Calculated properties

| Compound | Case | Method | Remark | Result |
|---|---|---|---|---|
| boron interstitial at the coincident-site interface joining the tetragonal polymorph of WSi₂(110) to the N-terminated TiN(111) face | one solute atom per 0.71 nm², matched at 4:9 surface cells, rotated by 0.2°, TiN strained by 1.2% and 0.4% | DFT-r2SCAN | not checked against measurements; an idealized interface, with no sites tried inside the TiN; the fracture surfaces are metastable | free-surface segregation energy from an interstitial site in bulk WSi₂ (negative if bound), solute on the WSi₂ fracture surface -2.65 eV |
| pristine Co(0001) surface | reaction AlMe* → Al* + Me* (further dissociation; following AlMe3 → AlMe2* + Me* and then AlMe2* → AlMe* + Me*; the grafted Al is bonded to three Co of the surface), 0.84 nm² cell | r²SCAN+rVV10 | - | ZPE contribution to the activation energy -0.05 eV; zero-point vibrational energy (ZPVE) correction to the reaction energy -0.04 eV |